First-principles data

Calculations on the reaction Ge2H6 → GeH3* + GeH3* on a-HfO₂ with a surface OH coverage of 6.7 per nm² (simulation cell cross-section 1.19 nm²) with ωB97M-V//r²SCAN+rVV10 (remark: r2SCAN+rVV10 missed its lab check on barriers; a lower path may exist; one patch of a glass that a learned potential made) yield an activation energy Ea referenced to the adsorbed state of 1.11 eV and a TS energy relative to separated reactants of 0.43 eV. Calculations on the reaction [C5H9O2]* + Mo(CO)6 → [C5H9O2]Mo(CO)5* + CO at a full inhibitor layer of pivalic acid (bound by tBuCOOH → C5H9O2* + ½ H2; 3.9 per nm²) on pristine TiN(100) (simulation cell cross-section 1.78 nm²) with optB88-vdW//r²SCAN+rVV10 (remark: not checked against measurements; from a constrained structure, not a true saddle; its electronic state is in doubt; the reference layer relaxed to a lower form) yield an activation energy Ea referenced to the adsorbed state of 5.69 eV.